* CrRu [Pm3̄m, cubic]: r2SCAN density of states within about 0.4 eV of the Fermi level 1.267 states/eV per atom, spin polarisation near the Fermi level 84.47 %, largest spin moment on one atom 2.608 μB
* VPd₂NiGe₂ [P4̄m2, tetragonal]: r2SCAN magnetic moment 0.45 μB per atom
* MgHfTi₂O₇ [C2, monoclinic], neutral interstitial lithium atom (Liᵢ), supercell of 33 atoms: TASK net spin moment of the cell 1 μB, largest spin moment on one atom 0.450 μB
* MnS2, As substituting for S in a sheet, 1 in 24: r²SCAN+rVV10 (remark: doubtful) work function 5.96 eV
* W3MoGe2Si6 [C2/m], Al substituting for Ge, 16.7% Al: SOGGA density of states within about 0.4 eV of the Fermi level 0.189 states/eV per atom
* Pt₅PbSi [P4/mmm, tetragonal], gallium on the silicon site (Ga_Si), substituted fraction x = 1/4: LDA+SOC density of states within about 0.4 eV of the Fermi level 0.321 states/eV per atom
* MnIrCoSi [Imm2, orthorhombic]: PBEsol density of states within about 0.4 eV of the Fermi level 0.382 states/eV per atom, spin polarisation near the Fermi level 36.96 %, shear modulus (Hill average) 86.65 GPa, Young's modulus (Hill average) 233.5 GPa, largest spin moment on one atom 3.255 μB, Poisson's ratio (Hill average) 0.347
* LaPtAuSi2 [P4/nmm]: r2SCAN volume 18.9 Å³ per atom
* InAl4PSb4 [I-4]: r²SCAN+D3(BJ) hole mass (harmonic mean over directions) 0.238 m_e
* ZrMnGe [Pnma], (010) surface, 5.6 Å film: vdW-DF-C09 density of states within about 0.2 eV of the Fermi level 0.957 states/eV per atom, spin polarisation near the Fermi level -2.61 %, largest spin moment on one atom 3.384 μB
* Y₂Cu₄AlGa₃ [Amm2, orthorhombic]: r2SCAN volume 17.0 Å³ per atom
* Ba2Au3Si [Pmm2], Ag substituting for Au (next to 2 Si), 1 in 12: SevenNet-l3i5 (machine-learned potential) substitution energy 0.85 eV
* PdNi₄, (110) thin film, film thickness ~8 Å, {210}-oriented with respect to the parent cubic axes, Pt in place of the outermost Ni: PBEsol+DMFT largest lasting moment of a d shell in the paramagnet 0.523 μB, largest instantaneous moment of a d shell 1.069 μB, mass enhancement of the quasiparticles 2.174
* (100)-oriented Ca₂MgNi₂ surface [Immm, orthorhombic], t_film = 8.3 Å: r2SCAN work function 3.09 eV
* GaBP₂ [Pmc2₁, orthorhombic], neutral gallium self-interstitial (Gaᵢ), supercell of 32 atoms: r2SCAN calculated gap between filled and empty levels 0.165 eV
* In₁₂GaSn₃ [P4/mmm, tetragonal], neutral gallium self-interstitial (Gaᵢ), supercell of 32 atoms: PBEsol density of states within about 0.4 eV of the Fermi level 0.475 states/eV per atom